monoclinic zirconium dioxide (No. 14), Te$_\text{O}$ center, 3-fold Zr-coordinated O site, mean distance 2.09 Å, total magnetic moment 1 μB for q = +3 and 0 μB for q = +2, metastable configuration for q = +3 by HSE06 (remark: it has rearranged away from the named sites; one charge is never the lowest (negative U); the host also self-traps holes; such barriers missed their lab check, and real ones can be far lower) → classical barrier to hole trapping by the defect in charge state +2, from configuration-coordinate curves 0.41 eV, Marcus barrier for valence-band hole capture by the +2 charge state 0.29 eV
hexagonal lanthana (No. 164), V$_\text{O}$ center, 4-fold La-coordinated O site, mean distance 2.39 Å, total magnetic moment 0 μB for q = +2 and 1 μB for q = +1, metastable configuration for q = +1 by HSE06 (remark: the host also self-traps holes; such barriers missed their lab check, and real ones can be far lower) → classical barrier to hole trapping by the defect in charge state +1, from configuration-coordinate curves 2.27 eV, Marcus barrier for valence-band hole capture by the +1 charge state 1.65 eV
wurtzite GaN (P63mc), interstitial Pt, net spin 0 μB at charge +2 and 1 μB at charge +1 by HSE06 (remark: such barriers missed their lab check, and real ones can be far lower) → classical barrier to hole trapping by the defect in charge state +1, from configuration-coordinate curves 0.06 eV, Marcus barrier for valence-band hole capture by the +1 charge state 0.01 eV
alpha-aluminum oxide (No. 167), Sb$_\text{Al}$ center, total magnetization (μB): 0 for q = +2, 1 for q = +1 by DD-r2SCAN (remark: one charge is never the lowest (negative U); from an extrapolated curve; such barriers missed their lab check, and real ones can be far lower) → classical electron trapping barrier from configuration-coordinate potential energy curves, defect charge +2 before capture 0.82 eV
InGaZnO4 (P2/m), interstitial O, with its cations ordered, net spin 1 μB at charge -1 and 0 μB at charge -2 by r2SCAN (remark: one charge is never the lowest (negative U); such barriers missed their lab check, and real ones can be far lower) → classical electron trapping barrier from configuration-coordinate potential energy curves, defect charge -1 before capture 0.18 eV, non-radiative electron-capture barrier by Marcus theory, starting from charge state -1 0.13 eV, Marcus barrier for valence-band hole capture by the -2 charge state 0.01 eV
β-silicon nitride, N$_\text{Si}$ center, total magnetization (μB): 1 for q = -2, 0 for q = -3 by HSE06 (remark: the carrier changes its orbital on the way; from an extrapolated curve; such barriers missed their lab check, and real ones can be far lower) → classical barrier to hole trapping by the defect in charge state -3, from configuration-coordinate curves 0.83 eV
α-quartz SiO2 (P3221), interstitial Na, net spin 1 μB at charge 0 and 0 μB at charge -1, in a metastable form at charge -1 by HISS (remark: one charge is never the lowest (negative U); one vibration describes it poorly; such barriers missed their lab check, and real ones can be far lower) → classical electron trapping barrier from configuration-coordinate potential energy curves, defect charge 0 before capture 0.15 eV, non-radiative electron-capture barrier by Marcus theory, starting from charge state 0 0.17 eV, Marcus barrier for valence-band hole capture by the -1 charge state 1.72 eV
monoclinic hafnia, N$_\text{O}$ center, 3-fold Hf-coordinated O site, mean distance 2.08 Å, total magnetic moment 0 μB for q = +3 and 1 μB for q = +2, metastable configuration for q = +2 by HISS (remark: one charge is never the lowest (negative U); a lower electronic state was found; the carrier changes its orbital on the way; one vibration describes it poorly; the host also self-traps holes; such barriers missed their lab check, and real ones can be far lower) → classical barrier to hole trapping by the defect in charge state +2, from configuration-coordinate curves 0.07 eV, Marcus barrier for valence-band hole capture by the +2 charge state 0.16 eV
diamond-cubic Ge (Fd-3m), vacancy of Ge next to interstitial H, net spin 1 μB at charge -2 and 0 μB at charge -3 by HISS (remark: the carrier changes its orbital on the way; from an extrapolated curve; such barriers missed their lab check, and real ones can be far lower) → classical barrier to hole trapping by the defect in charge state -3, from configuration-coordinate curves 0.79 eV
4H-silicon carbide, Nb$_\text{Si}$ center, Si(k) site, total magnetization 1 μ_B (q = 0) and 2 μ_B (q = -1) by r2SCAN (remark: such barriers missed their lab check, and real ones can be far lower) → classical electron trapping barrier from configuration-coordinate potential energy curves, defect charge 0 before capture 0.01 eV, non-radiative electron-capture barrier by Marcus theory, starting from charge state 0 0.01 eV
diamond cubic silicon (No. 227), Be$_\text{i}$ center, overall spin moment 1 μB when the defect charge is +1, 0 μB when it is 0, metastable arrangement when it is 0 by r2SCAN (remark: from an extrapolated curve; such barriers missed their lab check, and real ones can be far lower) → classical electron trapping barrier from configuration-coordinate potential energy curves, defect charge +1 before capture 0.08 eV
carbon (No. 227), V$_\text{C}$ center, total magnetization (μB): 1 for q = +1, 0 for q = 0 by HSE06 (remark: the spin is unsure; may be a broken-symmetry spin state; such barriers missed their lab check, and real ones can be far lower) → classical barrier to hole trapping by the defect in charge state 0, from configuration-coordinate curves 0.99 eV, Marcus barrier for valence-band hole capture by the 0 charge state 1.03 eV
zinc-blende gallium(III) arsenide, As$_\text{Ga}$ center, total magnetization (μB): 1 for q = +1, 0 for q = 0 by DD-r2SCAN (remark: this level is far from its measurements; such barriers missed their lab check, and real ones can be far lower) → classical electron trapping barrier from configuration-coordinate potential energy curves, defect charge +1 before capture 0.37 eV, non-radiative electron-capture barrier by Marcus theory, starting from charge state +1 0.37 eV, classical barrier to hole trapping by the defect in charge state 0, from configuration-coordinate curves 1.32 eV, Marcus barrier for valence-band hole capture by the 0 charge state 1.04 eV
wurtzite zinc(II) oxide (No. 186), V$_\text{O}$ center, total magnetization (μB): 1 for q = +1, 0 for q = 0 by r2SCAN (remark: one charge is never the lowest (negative U); such barriers missed their lab check, and real ones can be far lower) → classical electron trapping barrier from configuration-coordinate potential energy curves, defect charge +1 before capture 0.01 eV
zinc-blende gallium(III) phosphide, Au$_\text{Ga}$ center, total magnetization (μB): 1 for q = -1, 0 for q = -2 by HISS (remark: from an extrapolated curve; such barriers missed their lab check, and real ones can be far lower) → classical barrier to hole trapping by the defect in charge state -2, from configuration-coordinate curves 1.64 eV
wurtzite aluminum nitride (No. 186), V$_\text{Al}$ center, total magnetization (μB): 2 for q = +1, 3 for q = 0 by HISS (remark: may be a broken-symmetry spin state; such barriers missed their lab check, and real ones can be far lower) → classical barrier to hole trapping by the defect in charge state 0, from configuration-coordinate curves 0.25 eV, Marcus barrier for valence-band hole capture by the 0 charge state 0.36 eV
bixbyite indium(III) oxide, O$_\text{i}$ center, total magnetization (μB): 1 for q = +1, 0 for q = 0 by DD-r2SCAN (remark: such barriers missed their lab check, and real ones can be far lower) → classical electron trapping barrier from configuration-coordinate potential energy curves, defect charge +1 before capture 0.03 eV, non-radiative electron-capture barrier by Marcus theory, starting from charge state +1 0.07 eV
HfZrO4 (Pc), Cu on Hf's site, net spin 1 μB at charge -2 and 0 μB at charge -3 by DD-r2SCAN (remark: such barriers missed their lab check, and real ones can be far lower) → classical electron trapping barrier from configuration-coordinate potential energy curves, defect charge -2 before capture 0.20 eV, non-radiative electron-capture barrier by Marcus theory, starting from charge state -2 0.07 eV
beta-Ga2O3 (C2/m), interstitial Ga, net spin 1 μB at charge +2 and 0 μB at charge +1 by DD-r2SCAN (remark: one charge is never the lowest (negative U); the host also self-traps holes; such barriers missed their lab check, and real ones can be far lower) → classical barrier to hole trapping by the defect in charge state +1, from configuration-coordinate curves 2.15 eV, Marcus barrier for valence-band hole capture by the +1 charge state 1.90 eV